At the GGA-PBEsol level, D019 MoCo3 shows a mean density of states in a window of roughly ±0.2 eV centred on EF of 0.830 states/eV per atom, a spin polarization near the Fermi level of -1.52 % and a largest on-site spin moment of 0.309 μB.
According to LDA, Fe2Si (P-3m1) (+1% biaxial strain in the (0001) plane, other dimensions held) has a strain energy of 4.146 meV per atom and an average in-plane stress (σxx + σyy)/2 (tensile > 0) of 6.415 GPa.